Simulation summary

α-cristobalite SiO2(101) with 4.9 single silanols per nm², band of the Si-O stretch of OH bonded to Si (mixed with the motion of the slab's own bonds; 2 modes per cell) at the reacting site after the step O-H* + SiH2I2 → O-SiH2I* + HI, 1.6 nm² cell / GGA-PBEsol (remark: such values missed their lab check in r2SCAN+rVV10; the product may have lower forms) / harmonic wavenumber (intensity-weighted mean) 930 cm-1